Simulation summary

Task: estimate the r2SCAN+rVV10 shifted to the HSE06 gap result for Pb2O3 (Cmcm).
Answer: RI (long-wavelength limit) 2.52, high-frequency relative permittivity 6.33, refractive index at 589 nm 2.81, double refraction at long wavelengths 0.109, birefringence at 589 nm 0.127 and direct absorption onset at α = 1 μm⁻¹ 2.32 eV

Q: What does r2SCAN+rVV10 shifted to the HSE06 gap give for AlGaCdTeS3 (P1)?
A: The RI (long-wavelength limit) is 2.40, the high-frequency relative permittivity is 5.77, the refractive index at 589 nm is 2.54, the double refraction at long wavelengths is 0.053, the birefringence at 589 nm is 0.063 and the Abbe's number is 13.

Task: estimate the r2SCAN shifted to the HSE06 gap result for RbLiZnO2 (I-4m2).
Answer: RI (long-wavelength limit) 1.76, high-frequency relative permittivity 3.09, refractive index at 589 nm 1.79, double refraction at long wavelengths 0.034, birefringence at 589 nm 0.037 and Abbe's number 31

Task: estimate the r2SCAN shifted to the HSE06 gap result for Y2SrSi3O10 (P-1).
Answer: RI (long-wavelength limit) 1.71, high-frequency relative permittivity 2.92, refractive index at 589 nm 1.73, double refraction at long wavelengths 0.021, birefringence at 589 nm 0.022 and Abbe's number 65

Task: estimate the r2SCAN+U shifted to the HSE06 gap result for Mn12Zn6MgO24 (P1).
Answer: RI (long-wavelength limit) 2.15, high-frequency relative permittivity 4.62, refractive index at 589 nm 2.27, double refraction at long wavelengths 0.236, birefringence at 589 nm 0.278 and direct absorption onset at α = 1 μm⁻¹ 2.61 eV

Task: estimate the r2SCAN+rVV10 shifted to the HSE06 gap result for GaAgCs2Cl6 (Fm-3m).
Answer: RI (long-wavelength limit) 1.88, high-frequency relative permittivity 3.55, refractive index at 589 nm 1.94, direct absorption onset at α = 1 μm⁻¹ 3.05 eV, calculated absorption onset relative to the band gap 0.75 eV and direct absorption onset at α = 10 μm⁻¹ 4.17 eV

Q: What does r2SCAN shifted to the HSE06 gap give for CsK2YbP2O8 (P-3m1)?
A: The RI (long-wavelength limit) is 1.59, the high-frequency relative permittivity is 2.52, the refractive index at 589 nm is 1.60, the double refraction at long wavelengths is 0.002, the birefringence at 589 nm is 0.002 and the Abbe's number is 58.

Task: estimate the r2SCAN+rVV10 shifted to the HSE06 gap result for TcCs2Br2Cl4 (C2/m).
Answer: RI (long-wavelength limit) 1.94, high-frequency relative permittivity 3.78, refractive index at 589 nm 2.03, double refraction at long wavelengths 0.095, birefringence at 589 nm 0.129 and Abbe's number 12

Task: estimate the r2SCAN+U shifted to the HSE06 gap result for PbFe3C4O12 (C2).
Answer: RI (long-wavelength limit) 1.84, high-frequency relative permittivity 3.39, refractive index at 589 nm 1.88, double refraction at long wavelengths 0.209, birefringence at 589 nm 0.225 and Abbe's number 34

Task: estimate the r2SCAN shifted to the HSE06 gap result for GaBaKF6 (P312).
Answer: RI (long-wavelength limit) 1.42, high-frequency relative permittivity 2.01, refractive index at 589 nm 1.42, double refraction at long wavelengths 0.008, birefringence at 589 nm 0.008 and Abbe's number 96

Q: What does r2SCAN shifted to the HSE06 gap give for SrBa3Si8O8N8 (P1)?
A: The RI (long-wavelength limit) is 1.82, the high-frequency relative permittivity is 3.32, the refractive index at 589 nm is 1.84, the double refraction at long wavelengths is 0.032, the birefringence at 589 nm is 0.034 and the Abbe's number is 54.

Task: estimate the r2SCAN shifted to the HSE06 gap result for RbKReH9 (Pnma).
Answer: RI (long-wavelength limit) 1.69, high-frequency relative permittivity 2.87, refractive index at 589 nm 1.72, double refraction at long wavelengths 0.007, birefringence at 589 nm 0.007 and Abbe's number 39